Mo3TaSe4Te4 (space group Pm, no. 6) by rev-vdW-DF2 -> energy of formation -0.48 eV per atom
MgTaO3 (space group Cmcm, no. 63) by HSE06 (remark: doubtful: it includes the strain energy of another functional's geometry) -> energy of formation -2.63 eV per atom
Be6CdHgSe8 (space group F-43m) by PBEsol -> energy of formation -0.61 eV per atom
Sn3SSe3Te2 (space group P3m1, no. 156), P3m1 order with 0% unlike pairs by PET-MAD-S 1.6 (machine-learned potential) (remark: doubtful: it includes the strain energy of another functional's geometry) -> energy of formation -0.29 eV per atom